Calculated properties

| Formula | System | Theory | Remark | Result |
|---|---|---|---|---|
| Ru on the Ti site at the (131) twin boundary in C54 TiSi2 | replacing Ti at 1.3 Å from the GB plane, one solute per 0.73 nm² of boundary, axes chosen so that a < b < c | r²SCAN | not checked against measurements | segregation energy from a substitutional site in bulk TiSi2 (negative if bound) 0.20 eV |
| B substituting for Si at the coincidence interface of C54 TiSi2(001) with Ti-terminated TiN(111) | area per solute 1.38 nm², commensurate at 7:19 surface cells, twist angle of 4.2°, in-plane strains of -3.1% and -3.6% in TiN, lattice axes labelled a < b < c | RPBE | not checked against measurements; an idealized interface, with no sites tried inside the TiN; the host has moments that may be an artifact; the interface was relaxed in a higher electronic state; the solute relaxes over 1 Å off that site | segregation energy from a substitutional site in bulk TiSi2 (negative if bound) (most stable site) -1.05 eV |